Simulation summary

At the DFT (PBE) level, LiAg3Mn2O6 (C2/m) shows an E_f of -1.23 eV per atom. At the r2SCAN meta-GGA level, Lu3Y(BO3)4 (R3m) shows an atomic volume of 10.7 A^3/atom.